First-principles data

Re monomer on monolayer WS2; transition-state theory on HSE06//r2SCAN+rVV10 with r2SCAN+rVV10's prefactor (remark: the same calculation in r2SCAN+rVV10 missed its lab check on barriers; the adatom is metastable, as it's lower once it enters or rearranges the surface; assumes that the spin changes freely along the path); Γ_hop per path in the easiest direction at 25 °C 4.1e+06 s⁻¹; Γ_hop per path in the easiest direction at 100 °C 9.8e+07 s⁻¹; Γ_hop per path in the easiest direction at 250 °C 3.7e+09 s⁻¹; Γ_hop per path in the easiest direction at 400 °C 2.8e+10 s⁻¹
reaction Cu(P(CH3)3)Cp(g) + 25/2 O3(g) → Cu(s) + P(CH3)3(g) + 5 CO2(g) + 25/2 O2(g) + 5/2 H2O(g); ωB97M(2) with measured sublimation enthalpies (remark: the same calculation in ωB97M-V missed its lab check); ΔH_rxn(298 K) -50.48 eV
baddeleyite-type HfO2, lutetium–scandium defect pair (LuHf–ScHf), charge -1, spin 1/2, about C1 symmetry, nucleus: Hf with 7 O at 2.03 to 2.27 Å, 3.87 Å from the atom with the most spin; HSE06 (remark: this charge is never the stable one); atomic spin population (Voronoi partitioning) 0.000 electrons
F-Ge(100) surface (2×1, 1 F on each dimer atom), etch step (*Ge)2(*GeF)GeF + F2(g) → (*Ge)(*GeF)GeF2 + *GeF (F2 breaking the Ge-Ge back bond), cell area 1.28 nm²; RPBE//r2SCAN+rVV10 (remark: not checked against measurements); adsorption energy of the pre-reaction complex (negative if exothermic) 0.18 eV; reaction energy from separated reactants to product -4.91 eV
aqueous [Hg(C2O4)(OH)(H2O)]⁻, distorted seesaw, singlet, ligand bound by 2 carboxyl O; ligand, in any protonation state: oxalate; ωB97M-V/SMD//B3LYP-D4 with no outer waters; highest occupied orbital eigenvalue ε_H -9.584 eV; lowest unoccupied molecular orbital (LUMO) energy (state may be diffuse) 0.285 eV; continuum solvation energy -332.2 kJ mol⁻¹; dipole moment about the center of mass 18.36 D
indium gallium zinc oxide InGaZnO4 [P2/m, no. 10], lithium–magnesium defect pair (LiZn–MgZn), Ga and Zn ordered in rows, charge 0, spin 1/2, about C1 symmetry, nucleus: Li with 4 O at 1.94 to 2.03 Å, part of the defect, 2.03 Å from the atom with the most spin; HSE06; A(⁷Li) principal value (smallest in magnitude) 2.12 MHz; intermediate-magnitude principal component of the ⁷Li HFC tensor -4.97 MHz; A(⁷Li) principal value (largest in magnitude) -5.96 MHz
an O vacancy near the interface of ZrO2/SiO2 on Si(001), 0.1 Å into the amorphous ZrO2 from interface 3, the second interface of SiO2 with ZrO2, at a site bonded to 1 Si + 2 Zr; TASK (remark: one site in one model; one charge is only metastable; the same calculation in HSE06 missed its lab check); Fermi energy relative to the Si VBM at which charge states +1 and 0 are equally stable -0.76 eV
the aqueous cleavage of the Ti-O bond of Ti(OH)F2-OTi(OH)3 (a cluster model of TiO2) by HF2⁻, 3 further explicit waters, etchant at 1 mol/L, a path on which the metal first binds the new group; B3LYP-D4/C-PCM (remark: this method missed its lab check; the metal has fewer neighbors than in many solids, so may react far more easily than its film; the metal may hold too few waters; ωB97M-V's barriers on metals are below measured ones; forms with a further bridge, which can be much lower, were left out); Gibbs free energy at 25 °C of the upper point relative to the lower point (points taken from the ωB97M-V barrier) 48.1 kJ mol⁻¹
hydroxylated (0001) slab of hexagonal La2O3 (OH coverage: 10.0 nm⁻²), Ta atom (in Cl4Ta; bonded to 4 Cl, and to O of the surface) of the adsorbed product of the step O-H* + TaCl5 → O-TaCl4* + HCl, adsorbate coverage of 0.83 per nm²; r2SCAN ΔSCF on r2SCAN+rVV10 geometries (remark: not checked against measurements; one of several forms of this termination; the surface is metastable, as it has a lower form; the product may have lower forms; a little less sure, as it converged slowly; less sure for a transition metal in a compound); Ta 4f7/2 core-level shift with respect to Ta bound to 5 Cl atoms in gaseous TaCl5 -2.78 eV; Ta 4f7/2 final-state shift (screening part only) vs. Ta bonded to 5 Cl in TaCl5(g) -0.94 eV
bare Ru(0001), gain peak (mostly the C-O stretch of O bonded to C and Ru; the lower in wavenumber of 2 such) in the infrared difference spectrum (after less before, reacting groups only, field normal to the surface, 20 cm-1 line width) of the step W(CO)6 → W(CO)5* + CO*, 1.0 nm² cell; r2SCAN+rVV10 (remark: such values missed their lab check in r2SCAN+rVV10; the product may have lower forms); ω_harm 1518 cm-1
phosphorus at the coincidence interface joining Ru(0001) to a graphene bilayer, solute coverage of one atom per 0.82 nm², surface unit cells matched 13:16, relative rotation 13.9°, -1% and -1% strain on graphene; r2SCAN+rVV10 (remark: the same calculation in r2SCAN missed its lab check; an idealized interface, with no sites tried inside the graphene); solute-induced change in the work of separation per solute atom in the Rice-Wang model, solute on the Ru side after fracture (negative = embrittling) -0.70 eV; change in ideal work of separation per area, solute remaining on the Ru surface -0.14 J m-2
I_S-doped cubic ZnS (F-43m) at 6.25% S-site occupancy (1.6×10^21 cm^-3), periodic neutral impurities, r2SCAN lattice of the undoped host, spin-orbit coupling neglected; HSE06 on r2SCAN geometries (remark: not checked against measurements); dopant scattering strength for electrons 1.21 eV from the band edge at scattering vector 1.17 Å⁻¹, as rms matrix element times cell volume 38 eV Å³
SiHCl3 adsorbed on Si-terminated PtSi(011) (axes b < a < c) precovered with 17.7 Pt per nm², 1.58 nm² cell; rev-vdW-DF2 (remark: this method missed its lab check on clean surfaces; an adsorbed state may be short-lived; it may split as it lands); adsorption energy ΔE_ads (exothermic negative) -0.65 eV
amorphous mixed oxide of indium, gallium and zinc in the atomic proportions 3:1:2, In atom (bonded to 4 O and 1 H; to 5 O without the defect; 1.92 Å from the defect) at interstitial H (charge -1; as H on metal; nearest metals Ga at 1.7 Å, In at 1.9 Å, In at 2.3 Å, Zn at 3.2 Å and Ga at 3.5 Å); r2SCAN (remark: such values missed their lab check, which had only other elements; a learned potential made the glass; usually not the lowest form at this charge); C_Q(¹¹⁵In) 170 MHz; asymmetry η_Q of the quadrupole coupling tensor 0.63
single iron atom on the (0001) face of zirconium; r2SCAN+rVV10 (remark: this method missed its lab check on barriers; the adatom is metastable, as it's lower once it enters or rearranges the surface; functionals disagree on its spin; the slab's magnetism may be an artefact); ΔE_hop, easy direction 0.128 eV
clean RuO2(110) surface, ordered monolayer of the amine C8H19N (R-NH2 → RNH2*, R = octyl), molecular coverage 3.4 nm⁻², 2 per periodic cell; BEEF-vdW on rev-vdW-DF2 geometries (remark: this kind of calculation missed its lab check; r2SCAN+rVV10's magnetism here may be an artefact; such changes were mostly too negative; without spin, though the layer may be magnetic); work function shift ΔΦ on coating -1.86 eV
surface reaction RuCl4(ads) + AlCl3(ads) → AlCl4(ads) + RuCl3(ads) on Al/Ru-terminated RuAl(110); r2SCAN+rVV10//rev-vdW-DF2 (remark: this method puts whole depositions too far uphill; the slab's lower magnetic state isn't used); reaction energy with each species adsorbed separately 0.97 eV
Cu-Sn compound Cu6Sn5 [C2/c, no. 15], η′-phase structure, axes b < c < a, β = 98°, in shear on (110) along [-110], other stresses relaxed; r2SCAN; strain normal to the shear plane at 19.2% shear strain 2.2 %; strain normal to the shear plane at 21% shear strain 2.8 %; strain normal to the shear plane at 24.5% shear strain 5.4 %
Ag-doped Σ17(530)[001] symmetric tilt grain boundary in bcc Mo, taking the place of molybdenum atoms, 3.46 solute atoms per square nanometre; r2SCAN; minimum Ag-Mo internuclear distance 2.77 angstrom; shortest Ag–Ag interatomic distance 3.15 angstrom; Bader partial charge on the Ag solute -0.47 e; GB expansion along the plane normal, referenced to the clean GB 0.07 angstrom
bare ZrN(100), ordered monolayer of the phosphonic acid C8H19O3P (R-PO(OH)2 → RPO3H* + ½ H2, R = octyl), 3.18 molecules per nm², 1 per cell; BEEF-vdW on rev-vdW-DF2 geometries (remark: this kind of calculation missed its lab check; such changes were mostly too negative); work function shift ΔΦ on coating 0.24 eV
amorphous In-Ga oxide (In:Ga = 1:2), O atom (bonded to 2 In and 2 Ga; 2.41 Å from the defect) at an O vacancy (charge +2; the missing O was bonded to 1 In and 2 Ga; nearest metals Ga at 1.8 Å, In at 2.1 Å, Ga at 2.6 Å, Ga at 3.2 Å and In at 3.3 Å); r2SCAN (remark: not checked against measurements; a learned potential made the glass; includes a lasting rearrangement of the glass; without the cell's charged background, about 0.2 eV higher per unit of positive charge; with the core hole its sign may differ); O 1s XPS binding energy shift (initial-state approximation) referenced to the mean of all O sites in the defect-free film 1.03 eV; O 1s BE shift (initial state only, same atom, defective minus pristine) 0.65 eV
adsorbed Sb cluster of size n = 5 on Ag(111), before reaction with the surface; PBEsol (remark: the same calculation in r2SCAN+rVV10 missed its lab check); energy difference between heaped or upright and flat-lying structures (former minus latter) 0.98 eV
N-adsorbed Rh(100) (θ = 7.0 N/nm², initially adsorbate-free surface), reaction N(g) → N(surface), 1.15 nm² supercell; rev-vdW-DF2//r2SCAN+rVV10 (remark: r2SCAN+rVV10 missed its lab check; r2SCAN+rVV10's magnetism here may be an artefact); coverage-averaged reaction energy, 0 → this coverage -5.70 eV
alpha-Al2O3 [R-3c], Cl on O's site next to Si on Al's site, charge +1, spin 1/2, about C1 symmetry, nucleus: O with 1 Si at 1.68 Å and 3 Al at 1.88 to 2.12 Å, 1.68 Å from the atom with the most spin; HSE06 (remark: this charge is never the stable one); ¹⁷O isotropic hyperfine coupling constant -94.2 MHz; ¹⁷O dipolar hyperfine coupling T (A∥ = a_iso + 2T) -8.57 MHz; ¹⁷O quadrupolar coupling constant C_Q -2.81 MHz; asymmetry of the EFG tensor 0.84; atomic spin population (Voronoi partitioning) 0.055 electrons; l = 0 projected spin population in the atom's PAW sphere 0.010 electrons
bixbyite In2O3, nitrogen–zinc defect pair (NO–ZnIn), charge +3, spin 1/2, on the In site with 6 O at a mean 2.19 Å, about C1 symmetry, nucleus: In with 5 O at 2.07 to 2.17 Å, 3.69 Å from the atom with the most spin; PBEsol on HSE06 geometries (remark: the sign means little, as η is near 1); ¹¹⁵In nuclear quadrupole coupling constant -181 MHz
zircon-type ZrSiO4, tantalum substituting for silicon (TaSi); r2SCAN (remark: the spin is unsure); unpaired-electron count n_unp at a net charge of +1 0.0; unpaired-electron count n_unp at a net charge of 0 1; unpaired-electron count n_unp at a net charge of -2 1; unpaired-electron count n_unp at a net charge of -3 0.0; on-site magnetic moment of Ta in the 0 charge state, integrated over the PAW sphere 0.58 Bohr magnetons; on-site magnetic moment of Ta in the -2 charge state, integrated over the PAW sphere 0.45 Bohr magnetons
rutile TiO2 [P42/mnm, no. 136], magnesium–magnesium defect pair (MgTi–MgTi), charge -1, spin 1/2, about C1 symmetry, nucleus: Ti with 6 O at 1.80 to 2.16 Å, 2.16 Å from the atom with the most spin; DD-PBE0 on HSE06 geometries (remark: this charge is never the stable one); A_iso(⁴⁷Ti) 1.16 MHz; ⁴⁷Ti anisotropic hyperfine coupling b (A∥ = a + 2b) -0.04 MHz; nuclear quadrupole coupling constant C_Q of ⁴⁷Ti -42.7 MHz; atomic spin population (Voronoi partitioning) -0.006 electrons
CuCl(110) facet, reaction Cu* + Cl* + Htfac(g) → Cu vacancy + Cu(tfac)(g) + HCl(g) (tfac = trifluoroacetylacetonate) at a top Cu atom (originally bonded to 3 Cl), 1.60 nm² supercell; r2SCAN+rVV10 (remark: this method missed its lab check on which materials etch; the whole slab distorted, so it may not be the real surface); overall ΔE per removed atom 3.04 eV
sinoite (Si2N2O), aluminum–phosphorus defect pair (AlSi–PSi), charge -1, spin 1/2, about C1 symmetry, nucleus: N with 2 Si at 1.69 to 1.70 Å and 1 P at 1.89 Å, 1.89 Å from the atom with the most spin; r2SCAN on HSE06 geometries (remark: this charge is never the stable one; in a test radical the isotropic part was over 25% off the all-electron value); ¹⁴N isotropic hyperfine coupling constant 98.9 MHz; dipolar hyperfine coupling T of ¹⁴N (A∥ = A_iso + 2T) 10.2 MHz
the gas-phase insertion RhCl(CO)2 + GeH2 → Rh(GeH2Cl)(CO)2; collision theory for hard spheres 5 Å across (remark: not checked against measurements; no saddle was found, and the real rate may be far lower; may be far slower at low pressure); log10 of an upper limit on the rate constant (cm³ molecule⁻¹ s⁻¹) at 100 °C in the high-pressure limit -9.5; log10 of an upper limit on the rate constant (cm³ molecule⁻¹ s⁻¹) at 200 °C in the high-pressure limit -9.5; log10 of an upper limit on the rate constant (cm³ molecule⁻¹ s⁻¹) at 300 °C in the high-pressure limit -9.4; log10 of an upper limit on the rate constant (cm³ molecule⁻¹ s⁻¹) at 400 °C in the high-pressure limit -9.4
amorphous mixed oxide of indium, gallium and zinc in the atomic proportions 2:1:1, In atom (bonded to 5 O; 2.61 Å from the defect) at an O vacancy with one H 2.6 Å away (charge -1; as H on metal; the missing O was bonded to 3 In; the metals nearest to the vacant site are In at 1.7 Å, In at 1.8 Å, In at 2.3 Å, In at 3.1 Å and Ga at 3.4 Å); r2SCAN (remark: not checked against measurements; a learned potential made the glass; it may ionize in a larger cell; metals trap two of the electrons, and in HSE06 such forms are almost never as stable as charge +1; without the cell's charged background, about 0.2 eV higher per unit of positive charge; with the core hole its sign may differ); In 1s XPS binding energy shift (initial-state approximation) referenced to the mean of all In sites in the defect-free film 0.37 eV; In 1s BE shift (initial state only, same atom, defective minus pristine) -0.07 eV
β-Si3N4(0001) surface with NH2 and NH densities of 6.0 and 6.0 per nm², after 0.7 HF per nm² were adsorbed, reaction HF(g) → HF(surface, split or whole), 1.50 nm² supercell; rev-vdW-DF2//r2SCAN+rVV10 (remark: not checked against measurements); coverage-averaged reaction energy, 0 → this coverage -1.17 eV